DFT results

r2SCAN+rVV10 predicts that Fe substituting for Cu in CuSbTe in Pnma (1 in 8) (remark: doubtful: the moment doesn't fit the electron count, so bands are partly filled on this k-mesh) has a total magnetic moment per cell of 2.783 μ_B and a maximum local spin moment of 2.834 μ_B.
r2SCAN meta-GGA predicts that a neutral In interstitial in Y4InSnC2 in P-6m2 (32-atom cell) has a DOS within ~0.4 eV of E$_{F}$ of 0.371 states/eV per atom.
DFT (PBEsol) gives Lu substituting for Sc (14-fold site) in Sc2Pd in Fd-3m (1 in 16) a calculated ε(lowest unoccupied) − ε(highest occupied) of 0.000 eV.
DFT (PBEsol) predicts that La$_{6}$AuIn$_{2}$ in P-62m has a DOS within ~0.4 eV of E$_{F}$ of 1.206 states/eV per atom.
r2SCAN meta-GGA predicts that the Cd$_{5}$STe$_{4}$(11-20) surface in R3m (4.5 Å film) has a CBM depth below vacuum of 3.34 eV.
DFT (PBEsol) predicts that a neutral In vacancy (10-fold site) in Sr2Ag3In6 in P31m (33-atom cell, from the pure elements) has a formation energy of 1.14 eV.
SevenNet-0+D3(BJ) (machine-learned potential) predicts that BaCaAl$_{4}$O$_{8}$ in Pm has an atomic volume of 11.4 Å³ per atom.
HSE06 hybrid DFT gives a neutral fluorine vacancy (VF) (site 2 of 3) in AgHgF$_{6}$ in P-1 (32-atom cell) (remark: doubtful: the average over energy may be far from the value at the Fermi level itself, and can even change the other way) a DOS within ~0.4 eV of E$_{F}$ of 0.134 states/eV per atom.
PBEsol+SOC predicts that PuRu in Pm-3m (remark: doubtful) has a DOS within ~0.2 eV of E$_{F}$ of 2.433 states/eV per atom, a maximum local spin moment of 4.241 μ_B and a maximum magnitude of the site-projected orbital moment of 1.846 μ_B.
r2SCAN meta-GGA gives the La$_{2}$SnSe$_{5}$(100) surface in Pbam (4.0 Å film) a specific surface energy of 0.45 J/m^2.
HSE12s gives Na substituting for Ag (site 1 of 2) in Ag3BiSe4 in I-42m (1 in 12) a DOS within ~0.4 eV of E$_{F}$ of 0.132 states/eV per atom.
DFT-LDA gives SbBO$_{3}$ in P-1 a calculated energy gap of 2.85 eV.
r2SCAN meta-GGA gives C substituting for O (6-fold site) in tetragonal SrHfO3 in I4/mcm (1 in 18) a ΔE$_{sub}$ of 8.97 eV.
MS0 gives the CuGa$_{2}$AsTe$_{2}$(100) surface in I-4m2 (10.4 Å film) (remark: doubtful: it includes the strain energy of another functional's geometry) a specific surface energy of 0.52 J/m^2.
HSE12s predicts that the Ga$_{2}$BN$_{3}$(100) surface in Imm2 (5.9 Å film) (remark: doubtful: it includes the strain energy of another functional's geometry) has a specific surface energy of 1.50 J/m^2.
rMS-RPBEl predicts that the La$_{5}$RuSe$_{4}$(100) surface in I4/m (9.5 Å film) has a DOS within ~0.2 eV of E$_{F}$ of 0.652 states/eV per atom.